Computed values

Formula & Space group & Functional & Volume [Å³/atom] \\
\hline
PtSc2S4 & P21/c & r2SCAN+rVV10 & 18.2 \\
ZrPdO$_3$ & P-1, triclinic & r2SCAN meta-GGA & 12.0 \\
AlB8 & P-3m1 & r2SCAN meta-GGA & 7.9 \\
Pd$_5$Cu$_4$Rb$_6$S$_{12}$ & C2/m, monoclinic & r2SCAN+rVV10 & 23.6 \\
OsBa$_2$C$_2$ & I4/mmm, tetragonal & r2SCAN meta-GGA & 25.2 \\
Li$_2$Hg$_2$O$_4$ & P-1, triclinic & r2SCAN meta-GGA & 12.7 \\
Ir$_2$SnO$_7$ & P2$_1$/c, monoclinic & r2SCAN+rVV10 & 10.9 \\
Pt$_2$TiSc & P4/mmm, tetragonal & r2SCAN meta-GGA & 16.8 \\